Simulation summary

crystal & case & method & remark & result \\
\hline
a free-standing (001) film of 6 cation layers cut from monoclinic (P21/c) ZrO2 & with 1 H2O taken up on each face per 27 Å² cell & r2SCAN+rVV10 & not checked against measurements & effective coordination number (ECN) in cation layer 1 from the surface, top and bottom averaged 6.1; effective coordination number (ECN) in cation layer 2 from the surface, top and bottom averaged 6.6; effective coordination number (ECN) in cation layer 3 from the surface, top and bottom averaged 6.7 \\
isolated HfO$_2$(111) slab of 5 cation planes built from the cubic P$\bar{4}$3m phase & 2 substitutional (NH)_O per 44 Å² of each surface & r2SCAN+rVV10 & not checked against measurements; the film left that phase as it relaxed, and what it became depends on the search; sensitive to the arrangement of H & effective coordination number in cation layer 1, counted from the surface with the higher vacuum level 5.8; effective coordination number in cation layer 2, counted from the surface with the higher vacuum level 6.7; effective coordination number in cation layer 3, counted from the surface with the higher vacuum level 6.7; effective coordination number in cation layer 4, counted from the surface with the higher vacuum level 6.7; effective coordination number in cation layer 5, counted from the surface with the higher vacuum level 5.8 \\